Calculated properties

| Crystal | Symmetry | Method | Result |
|---|---|---|---|
| Be | P6<sub>3</sub>/mmc | DFT-PBE | (ρλ)_c 23.43 10⁻¹⁶ Ω m² |
| NbWC | P4/nmm | PET-MAD-S 1.6 (machine-learned potential) | B<sub>0</sub> 276 GPa |